Simulation summary

When Hf3VCN3 (Amm2) (spins ferromagnetic) is calculated with WC (remark: doubtful: it includes the strain energy of another functional's geometry), the formation energy is -1.5 eV per atom.
When rhombohedral AgCoW₄ (R3̄m) is calculated with PBEsol, the formation energy is 0.8 eV per atom.